We ran DFT-PBEsol on BaSrHf2O6 [P4/mmm] (-1.5% biaxial strain in the (001) plane) (remark: doubtful) and found that its energy relative to the unstrained cell is 8.708 meV/atom.
When Ta<sub>3</sub>VO<sub>10</sub> [No. 38] ([001], [100] shear strain component = +3%) is calculated with PET-OMat-S (machine-learned potential), the energy relative to the unstrained cell is 0.010 meV/atom and the shear stress is 0.050 GPa.
When ordered In<sub>0.25</sub>Al<sub>0.75</sub>P<sub>0.5</sub>As<sub>0.5</sub> [No. 160] (-0.75% (0001) biaxial strain) is calculated with PET-MAD-S 1.6 (machine-learned potential), the energy relative to the unstrained cell is 1.240 meV/atom and the mean in-plane stress, positive in tension is -1.176 GPa.
When SiO<sub>2</sub> (silicon dioxide) [No. 70] (uniaxial strain ∥ [001]: +3.6%) is calculated with non-SCC DFTB (tight binding), the energy relative to the unstrained cell is 5.348 meV/atom and the uniaxial stress, positive in tension is 3.831 GPa.